DFT results

When KIn2Sn3 (space group #164) is calculated with r²SCAN+rVV10, with independent particles, the thin-film extinction coefficient (k) at λ = 193 nm is 1.81 and the film refractive index at 193 nm is 0.31. When Ba2SrUO6 (space group R-3) is calculated with r²SCAN with the gap of HSE06, with independent particles, the thin-film extinction coefficient (k) at λ = 193 nm is 0.23 and the film refractive index at 193 nm is 2.30. When pseudowollastonite-type SrGeO3 (space group C2/c) is calculated with r²SCAN with the gap of HSE06, with independent particles, the thin-film extinction coefficient (k) at λ = 193 nm is 0.18 and the film refractive index at 193 nm is 2.00. We ran r²SCAN, with independent particles on LiGa (space group #227) and found that its thin-film extinction coefficient (k) at λ = 193 nm is 2.15, its film refractive index at 193 nm is 0.40 and its thickness giving an optical density (OD) of 3 at a wavelength of 193 nm is 55 nm. We ran r²SCAN, with independent particles on Sc3Zr5N8 (space group R-3m) and found that its thin-film extinction coefficient (k) at λ = 193 nm is 1.38, its film refractive index at 193 nm is 2.59 and its thickness giving an optical density (OD) of 3 at a wavelength of 193 nm is 74 nm. We ran r²SCAN, with independent particles on Sc2SiS (space group #63) and found that its thin-film extinction coefficient (k) at λ = 193 nm is 1.92 and its film refractive index at 193 nm is 2.08. When Ga5Ge (space group #65) is calculated with r²SCAN, with independent particles, the thin-film extinction coefficient (k) at λ = 193 nm is 2.27 and the film refractive index at 193 nm is 0.15. We ran r²SCAN, with independent particles on Ca7Ge3N2 (space group #65) and found that its thin-film extinction coefficient (k) at λ = 193 nm is 1.55, its film refractive index at 193 nm is 0.94 and its thickness giving an optical density (OD) of 3 at a wavelength of 193 nm is 73 nm. We ran r²SCAN, with independent particles on C15 LaMg2 (space group #227) and found that its thin-film extinction coefficient (k) at λ = 193 nm is 1.69, its film refractive index at 193 nm is 0.32 and its thickness giving an optical density (OD) of 3 at a wavelength of 193 nm is 72 nm. When Mg2B (space group P-3m1) is calculated with r²SCAN, with independent particles, the thin-film extinction coefficient (k) at λ = 193 nm is 1.23, the film refractive index at 193 nm is 1.49 and the thickness giving an optical density (OD) of 3 at a wavelength of 193 nm is 88 nm. We ran r²SCAN with the gap of HSE06, with independent particles on Ca3Zr2O7 (space group #63) and found that its thin-film extinction coefficient (k) at λ = 193 nm is 0.45 and its film refractive index at 193 nm is 2.76. When GdPt2In7 (space group #139) is calculated with r²SCAN, with independent particles, the thin-film extinction coefficient (k) at λ = 193 nm is 1.94, the film refractive index at 193 nm is 1.05 and the thickness giving an optical density (OD) of 3 at a wavelength of 193 nm is 58 nm. We ran r²SCAN, with independent particles on Sc6N5 (space group C2/m) and found that its thin-film extinction coefficient (k) at λ = 193 nm is 1.48, its film refractive index at 193 nm is 2.25 and its thickness giving an optical density (OD) of 3 at a wavelength of 193 nm is 70 nm. We ran r²SCAN+rVV10, with independent particles on BaIn3Sn2 (space group P-3m1) and found that its thin-film extinction coefficient (k) at λ = 193 nm is 1.93 and its film refractive index at 193 nm is 0.42. We ran r²SCAN, with independent particles on ordered W0.25Mo0.75 (space group #225) and found that its thin-film extinction coefficient (k) at λ = 193 nm is 3.33, its film refractive index at 193 nm is 1.05 and its thickness giving an optical density (OD) of 3 at a wavelength of 193 nm is 33 nm. We ran r²SCAN, with independent particles on YAu2Zn9 (space group #141) and found that its thin-film extinction coefficient (k) at λ = 193 nm is 1.79, its film refractive index at 193 nm is 0.67 and its thickness giving an optical density (OD) of 3 at a wavelength of 193 nm is 65 nm. We ran r²SCAN with the gap of HSE06, with independent particles on Ca2Hf7O16 (space group #148) and found that its thin-film extinction coefficient (k) at λ = 193 nm is 0.09 and its film refractive index at 193 nm is 2.65. We ran r²SCAN, with independent particles on Fe5Sn (space group #164) and found that its thin-film extinction coefficient (k) at λ = 193 nm is 1.62 and its film refractive index at 193 nm is 1.91. We ran r²SCAN+rVV10 with the gap of HSE06, with independent particles on Pb7Bi4Se13 (space group C2/m) and found that its thin-film extinction coefficient (k) at λ = 193 nm is 1.68 and its film refractive index at 193 nm is 0.90. We ran r²SCAN, with independent particles on In14GaSn (space group #123) and found that its thin-film extinction coefficient (k) at λ = 193 nm is 1.81 and its film refractive index at 193 nm is 0.12. When Bi2Ge2S5 (space group P-3m1) is calculated with r²SCAN+D4 with the gap of HSE06, with independent particles, the thin-film extinction coefficient (k) at λ = 193 nm is 1.88 and the film refractive index at 193 nm is 0.81. When Bi5Se5S2 (space group C2/m) is calculated with r²SCAN+rVV10, with independent particles, the thin-film extinction coefficient (k) at λ = 193 nm is 1.64 and the film refractive index at 193 nm is 0.95. When HgBiSb (space group #8) is calculated with r²SCAN, with independent particles, the thin-film extinction coefficient (k) at λ = 193 nm is 1.54 and the film refractive index at 193 nm is 0.87. When YU2Ni9 (space group R-3m) is calculated with r²SCAN, with independent particles, the thin-film extinction coefficient (k) at λ = 193 nm is 2.18 and the film refractive index at 193 nm is 1.16.